DFT results

compound  space group  theory  number of 5p electrons per indium atom in filled states  indium 5p band centre (filled states only, Fermi level at zero) [eV]
ZrRhIn  Pnma  r²SCAN  2.3  -3.07